Simulation summary

| Crystal | Symmetry | Case | Method | Result | experiment |
|---|---|---|---|---|---|
| Mg2CdZnSe4 | Amm2 | - | r²SCAN+D3(BJ) | lowest Γ-point phonon frequency excluding acoustic modes (imaginary reported as negative) 38.23 cm^-1; average high-frequency dielectric constant 5.218; n_avg (long-wavelength limit, mean over directions) 2.284 | - |
| zinc-blende CdTe | F-43m | -1% biaxial strain in the (111) plane | r2SCAN meta-GGA | computed band gap Eg 1.16 eV | unstrained CdTe (zinc blende, F-43m): band gap = 1.5 eV |
| Zn4Se3Te | Cm, No. 8 | - | LAK | computed band gap Eg 1.68 eV | - |
| RbCuS | I4/mmm, No. 139 | starting from the I-4m2 structure | r2SCAN meta-GGA | ΔEf -0.84 eV per atom | - |